* S diffusion in Ru (bulk): DFT (PBEsol) (remark: the same calculation in r2SCAN missed its lab check) substitutional S energy relative to the most stable S site there 0.00 eV, energy of the S_Ru–v_Ru pair above the most favourable S configuration there 2.05 eV, energy difference between the S interstitial or interstitialcy and the most stable state of S there 2.24 eV